Computed values

monoclinic HfO2 (space group P21/c), C on O's site next to Mg on Hf's site, in its lowest form at each charge; hybrid DFT (HSE06) (remark: the supercell may bias an open shell's anisotropy; not checked against measurements); slope of defect formation energy vs. (001) biaxial tensile strain, charge state +1, Fermi level at VBM: 15 meV/%; strain sensitivity of the charged-state formation energy at the VBM, q = +1, uniaxial tensile stress along [100], signed per unit tensile strain: -47 meV/%
α-Al₂O₃ (space group R3̄c, #167), chromium incorporated on the aluminum sublattice, most stable configuration of each charge state; hybrid DFT (HSE06) (remark: the supercell may bias an open shell's anisotropy; not checked against measurements); slope of defect formation energy vs. (001) biaxial tensile strain, charge state -1, Fermi level at VBM: -295 meV/%; rate of change of the formation energy with uniaxial-stress tensile strain along [100], q = -1, Fermi energy at the valence band edge, lowest value over orientations: -129 meV/%; max ∂E_form/∂ε for [100] uniaxial stress, tension positive, maximum taken over orientations, charge state q = -1, εF = VBM: -79 meV/%
Ga1 In1 O4 Zn1 (space group P2/m, #10), gallium–zinc complex (Ga_Zn–Zn_Ga), cations ordered, energetically most favourable configuration at each charge; DD-r²SCAN (remark: the supercell may bias an open shell's anisotropy; not checked against measurements); slope of defect formation energy vs. (001) biaxial tensile strain, charge state +1, Fermi level at VBM: 69 meV/%; strain sensitivity of the charged-state formation energy at the VBM, q = +1, uniaxial tensile stress along [100], signed per unit tensile strain: 13 meV/%
quartz (SiO₂) (space group P3₂21, #154), platinum incorporated on the silicon sublattice, most stable configuration of each charge state; hybrid DFT (HSE06) (remark: the supercell may bias an open shell's anisotropy; not checked against measurements); rate of change of formation energy with (001) in-plane biaxial tensile strain at charge 0: -53 meV/%; dE_f/dε for uniaxial stress ∥ [100] (ε > 0 in tension, q = 0, min. over orientations): -47 meV/%; strain derivative of the defect formation energy for uniaxial stress along [100] (tensile strain positive), charge state 0, maximum over defect orientations: 13 meV/%